Task: estimate the TASK result for H_i near a-Al$_{2}$O$_{3}$ on β-Ga$_{2}$O$_{3}$($\bar{2}$01) (0.2 Å into the β-Ga2O3 from interface 1, bonded to 1 O at charge +1, bonded to 3 Al at charge -1) (remark: one site in one model; shallow levels aren't counted; includes a wider rearrangement of the stack).
Answer: stable charge with the Fermi level at the VBM of β-Ga2O3 1 e and stable charge with the Fermi level at the CBM of β-Ga2O3 -1 e

Q: What does r2SCAN meta-GGA give for an O vacancy near the interface of amorphous SiO2 on β-Ga2O3(-201) (3.1 Å into the amorphous SiO2 from interface 2, at a site bonded to 2 Si) (remark: one site in one model; shallow levels aren't counted; includes a wider rearrangement of the stack; its rebonding leaves an atom further out short of a bond)?
A: The stable charge with the Fermi level at the VBM of β-Ga2O3 is 2 e and the stable charge with the Fermi level at the CBM of β-Ga2O3 is 0.00 e.